r²SCAN run on orthorhombic Hf2Zn2Sn [No. 65] finished: states at Fermi level with spin-orbit coupling = 0.46 per eV per atom
r2SCAN+U+rVV10 run on Sn2VCl6 [P21/c] finished: Neel temperature = 1.1 K, mean field temperature = 1.5 K, Curie Weiss temperature = -0.91 K, magnon bandwidth = 0.35 meV, fastest magnon speed = 0.17 km/s, slowest magnon speed = 0.08 km/s
r2SCAN+rVV10 run on orthorhombic Rb2NaZnBi2 [No. 72] finished: states at the Fermi level per eV per atom of its element (Zn 3d) = 0.031, states at the Fermi level per eV per atom of its element (Bi 6s) = 0.006, states at the Fermi level per eV per atom of its element (Bi 6p) = 1.55
r²SCAN run on tetragonal MnCuAl2 [No. 123] finished: interband ε2 (3 eV) = 12, interband ε2 (5 eV) = 11
r²SCAN run on orthorhombic NiSnSe4 [No. 74], Sn-119 Moessbauer spectrometry finished: isomer shift against CaSnO3 or SnO2 (Sn) = 1.47 mm/s, quadrupole splitting (Sn) = 0.20 mm/s, field gradient Vzz (Sn) = -2.38 ×10²¹ V/m², field gradient's asymmetry (Sn) = 0.25
HSE run on monoclinic Sr2HgNpO6 [No. 12] finished: calculated band gap = 2.8 eV
r2SCAN+rVV10 run on orthorhombic K2CuVS4 [No. 70] finished: mean Bader charge (K) = 0.84 e, mean Bader charge (Cu) = 0.51 e, mean Bader charge (V) = 1.56 e, mean Bader charge (S) = -0.93 e
r²SCAN run on Li4BiGaO6 [C2] finished: quadrupole coupling size (Ga) = 2.63 MHz, highest NQR line (Ga) = 1.45 MHz
r²SCAN run on V2PtN [Cmcm] finished: electrons per atom (filled shells, V 3d) = 3.7, band centre from the Fermi level (filled shells, V 3d) = -2.74 eV, electrons per atom (filled shells, Pt 5d) = 8.8, band centre from the Fermi level (filled shells, Pt 5d) = -4.15 eV, electrons per atom (filled shells, N 2p) = 4.1, band centre from the Fermi level (filled shells, N 2p) = -6.50 eV
r²SCAN run on tetragonal LaAu2F8 [No. 97] finished: net magnetic moment = 0.1 μB per atom
r²SCAN run on tetragonal Sc2Pd9Zn [No. 123] finished: states at the Fermi level = 0.77 per eV per atom
r2SCAN+rVV10 run on Sr2CuAl [R3m] finished: elastic constant (C11) = 41.0 GPa, elastic constant (C12) = 19.7 GPa, elastic constant (C13) = 13.9 GPa, elastic constant (C33) = 25.3 GPa, elastic constant (C44) = 6.1 GPa, elastic constant (C14) = 2.9 GPa
r²SCAN run on orthorhombic SrMgAl [No. 74] finished: width of hyperbolic range = 0.00 eV, mean interband ε2 from 800 to 2500 nm = 35
r²SCAN run on monoclinic Sc2CuGa2 [No. 12] finished: shear modulus = 57.3 GPa, Young's modulus = 143 GPa, Poisson ratio = 0.25, density = 5.46 g/cm³, hydrostatic bulk modulus = 94.5 GPa, universal anisotropy index = 0.06
r²SCAN run on monoclinic Cs2NpO2F4 [No. 12] finished: nearest neighbours (Np–O) = 1.79 Å, nearest neighbours (Np–F) = 2.18 Å, nearest neighbours (Cs–F) = 3.07 Å
r²SCAN run on monoclinic Y2Pt6Si [No. 12] finished: colour CIELAB (L*) = 79, colour CIELAB (a*) = 1, colour CIELAB (b*) = 2, colour CIELAB (C*) = 2